First-principles data

At the r2SCAN level, strontium hafnium ruthenium oxide (Sr2HfRuO6) (#225) shows an absorption of a small sphere in water (400 to 700 nm) of 1.2 μm²/μm³ and an absorption of a small sphere in water (700 to 1350 nm) of 4.1 μm²/μm³.

According to r²SCAN+rVV10, Cs2Hg2ThI6 (C2/m) has a nearest neighbours (Th–I) of 3.08 Å, a nearest neighbours (Hg–I) of 3.60 Å and a nearest neighbours (Cs–I) of 3.87 Å.

At the r²SCAN + SOC level, dipotassium carbonate (#14) shows a valence spin splitting of 0.00 meV, a valence spin splitting coefficient α of 0.00 eV Å, a conduction spin splitting of 0.00 meV and a conduction spin splitting coefficient α of 0.00 eV Å.

At the r2SCAN level, neodymium cobalt boride (NdCo2B2) (#139) shows a field gradient Vzz (Co) of 1.63 ×10²¹ V/m², a field gradient's asymmetry (Co) of 0.00, a quadrupole coupling size (Co) of 16.5 MHz, a highest NQR line (Co) of 3.54 MHz, a field gradient Vzz (B) of 0.94 ×10²¹ V/m² and a field gradient's asymmetry (B) of 0.00.

According to r²SCAN+U, weberite-type U2Ba2O7 has a mean Bader basin volume (Ba) of 24.8 Å³, a mean Bader basin volume (U) of 15.7 Å³ and a mean Bader basin volume (O) of 15.7 Å³.

According to r²SCAN+rVV10, Sn4BiSb (Pmmm) has a width of hyperbolic range of 0.00 eV and a mean interband ε2 from 800 to 2500 nm of 48.

According to r²SCAN+rVV10, cesium sodium tin phosphide (Cs3Na2SnP3) (#64) has a mean Bader basin volume (Cs) of 39.2 Å³, a mean Bader basin volume (Na) of 9.9 Å³, a mean Bader basin volume (Sn) of 21.9 Å³ and a mean Bader basin volume (P) of 40.0 Å³.

According to r²SCAN+U, cesium titanium fluoride (Cs2TiF5) (#47) has a mean Bader basin volume (Cs) of 34.8 Å³, a mean Bader basin volume (Ti) of 7.9 Å³ and a mean Bader basin volume (F) of 16.0 Å³.

At the HSE06 level, HgC4N3H5Cl2 (P21/m) shows a calculated band gap of 3.74 eV.

According to r2SCAN, PdNi3Ti2ZrAs4 (#6) has a volume of 15.6 Å³ per atom.

According to r2SCAN, TiV2Pt9 intermetallic (#123) has a formation energy of -0.66 eV per atom.

According to r2SCAN, calcium indium tantalum oxide (CaInTaO5) (#15) has a distance to the next valence band of 0.33 eV.

According to r2SCAN, titanium palladium tin germanide (Ti2Pd2SnGe) (#6) has an electrons per atom (filled shells, Sn 5p) of 3.1, a band centre from the valence band top (filled shells, Sn 5p) of -2.60 eV, an electrons per atom (filled shells, Ge 4s) of 1.5, a band centre from the valence band top (filled shells, Ge 4s) of -8.62 eV, an electrons per atom (filled shells, Ge 4p) of 3.2 and a band centre from the valence band top (filled shells, Ge 4p) of -2.67 eV.

According to r2SCAN, MgAg2ZnGa2 intermetallic (#11) has a reflectance (450 nm) of 72 %, a reflectance (550 nm) of 71 %, a reflectance (633 nm) of 69 % and a reflectance (650 nm) of 70 %.

According to r²SCAN+U, LaFeO4 (#2) has a gap slope with pressure of 26.5 meV/GPa, a calculated gap slope with log volume of -2.93 eV, a calculated least direct gap slope with log volume of -2.84 eV, a log moment slope with log volume of 0.21 and a hydrostatic bulk modulus of 111 GPa.

At the r²SCAN+rVV10 level, K2PS5 (#2) shows a bulk modulus of 18 GPa.